Simulation summary

| crystal | system | functional | remark | ²H quadrupole coupling constant C_Q [MHz] | quadrupolar asymmetry parameter η_Q |
|---|---|---|---|---|---|
| low-density a-InGaZnO4 (ρ = 4.75 g/cm³) | H atom (of a hydroxyl; nearest O at 1.006 and 1.58 Å; its O has Ga at 1.82 Å (which has 4 O), In at 2.24 Å (6 O)) at interstitial H (charge -1; as a hydroxyl; nearest metals Ga at 2.4 Å, In at 2.5 Å, In at 2.6 Å, In at 2.8 Å and Ga at 3.0 Å) | r²SCAN | such values missed their lab check, which had only other elements; a learned potential made the glass; it may ionize in a larger cell; metals trap two of the electrons, and in HSE06 such forms are almost never as stable as charge +1 | 0.171 | 0.06 |